substitutional Mg on the Ga site at the 180° domain wall lying in the (10$\bar{1}$0) plane of wurtzite GaN, the zigzag inversion boundary IDB*, charge -1, one defect per 197 Å² of wall; r²SCAN+rVV10; shortest bond of Mg (at its best place at the wall) 2.01 Å; Bader charge of Mg (at its best place at the wall) 1.70 e; shortest bond of Mg (in its preferred domain) 2.03 Å; Bader charge of Mg (in its preferred domain) 1.70 e